Calculated properties

Task: estimate the r2SCAN result for Y4Mg3Co2 in P2/m.
Answer: calculated band gap 0.00 eV

Q: What does HSE06 give for C₉H₁₄N₄O₄ in P2₁, No. 4?
A: The calculated band gap is 4.62 eV.